DFT results

| formula | symmetry | case | theory | result |
|---|---|---|---|---|
| BiF$_3$ | P$\bar{3}$c1 | - | HSE06 hybrid DFT | calculated electronic band gap 6.82 eV |
| BaAu2AlSn | Cmme | Si substituting for Sn, 1 in 6 | DFT (PBEsol) | density of electronic states g(E) within roughly 0.4 eV on either side of the Fermi level 0.482 states/eV per atom |